{"compound": "rhombohedral TiF3", "method": "RPBE", "Ti spin moment [Bohr magnetons]": 0.74}